the gas-phase dissociative ionization e⁻ + IrCp(cod) → Ir(cod) + Cp⁺ + 2 e⁻, cod: 1,5-cyclooctadiene | B2GP-PLYP-D3(BJ)//ωB97X-D3(BJ) (remark: not checked against measurements) | thermochemical threshold at 0 K 13.40 eV